First-principles data

single Sb atom on unsupported 1H-phase MoTe$_{2}$ monolayer with one Mo atom removed, at the lowest-energy site | r2SCAN+rVV10 | distance from the sheet's mid-plane 0.00 Å | Bader charge of Sb 0.67 e | Sb magnetic moment (Hirshfeld) 0.00 Bohr magnetons | total magnetic moment 1 Bohr magnetons | minimum Sb–Te separation 2.89 Å
one Cl guest atom on free-standing monolayer 1H-WSe$_{2}$ with a top-and-bottom pair of V_Se (closest possible), at its landing spot on the sheet | r2SCAN+rVV10 | distance from the midplane of the sheet 1.72 Å | Bader charge on Cl -0.57 e | PAW-sphere magnetic moment of Cl 0.00 Bohr magnetons | shortest distance between the guest Cl and the W atoms of the sheet 2.44 Å | displacement of the most displaced sheet atom 0.25 Å | total spin magnetic moment 1 Bohr magnetons
one Pb atom on substrate-free monolayer 1H-WSe$_{2}$ with a W-centred vacancy complex that includes all six Se neighbours, three from each face, where the adatom comes to rest | r2SCAN+rVV10 (remark: this method missed its lab check) | distance from the sheet's mid-plane 0.00 Å
one H guest atom on free-standing monolayer 1H-MoS$_{2}$ with a top-and-bottom pair of V_S (closest possible), at its landing spot on the sheet | r2SCAN+rVV10 | distance from the midplane of the sheet 0.94 Å | Bader charge on H -0.46 e | PAW-sphere magnetic moment of H 0.00 Bohr magnetons | shortest distance between the guest H and the Mo atoms of the sheet 1.94 Å | displacement of the most displaced sheet atom 0.11 Å | total spin magnetic moment 1 Bohr magnetons